Simulation summary

When ReMn5Pt2 (P4/mmm, tetragonal) is calculated with SevenNet-l3i5 (machine-learned potential) (remark: doubtful: it relaxed to a cell whose proportions differ from the given one's by over 8%), the mean atomic volume is 13.7 Å^3/atom.

When LiInTe2 (R3m) is calculated with MACE-MPA-0 (machine-learned potential), the mean atomic volume is 33.4 Å^3/atom.

We ran rev-vdW-DF2 on ReAsF (P-6m2) (at 1.5 GPa) (remark: doubtful: the cell isn't fully relaxed) and found that its mean atomic volume is 14.7 Å^3/atom.

We ran PBEsol on Mg10CdPb (P-62m) and found that its mean atomic volume is 22.5 Å^3/atom.

When LaZn5 (P6/mmm, hexagonal) (-2.4% biaxial strain in the (0001) plane) is calculated with PBEsol (remark: doubtful), the strain energy is 11.14 meV/atom.

We ran PET-MAD-S 1.6 (machine-learned potential) on YSc6InN8 (C2/m, monoclinic) and found that its enthalpy of formation is -1.88 eV/atom.

We ran PBEsol0 on příbramite (CuSbSe2) (Pnma, orthorhombic) (-2.4% biaxial strain in the (010) plane) and found that its calculated bandgap energy is 1.81 eV. In experiments on unstrained CuSbSe2 (Pnma), the band gap is 1.09 eV.

We ran PBEsol on Mn3Ag2Zn5 (P4/mmm, tetragonal) and found that its total magnetic moment per atom is 0.82 μB/atom.

When Pd8Ge3Si (Pmm2, orthorhombic) is calculated with PBEsol, the mean atomic volume is 14.4 Å^3/atom.

We ran LDA on AgAuSb (P4/nmm) and found that its electronic density of states near the Fermi level (within about 0.4 eV) is 0.360 states/eV per atom and its highest Γ-point phonon frequency of the simulation cell is 154.2 cm⁻¹.

We ran PBE on CoIr2Si6 (Immm, orthorhombic) and found that its electronic density of states near the Fermi level (within about 0.2 eV) is 0.354 states/eV per atom.

When NaNbS2 (P63/mmc) is calculated with PBEsol, the static relative permittivity is 13.2.